r2SCAN predicts that SrAuIn in Pnma has a magnetization M of 0.00 μB per atom.

PBE gives H3BO3 in P6/m a magnetization M of 0.00 μB per atom.

PBE predicts that tetragonal PbIn4Te3 in I4/mcm, #140 has a magnetization M of 0.00 μB per atom.

r2SCAN predicts that hexagonal BaOs2O6 in P6_3/mcm, #193 has a magnetization M of 0.00 μB per atom.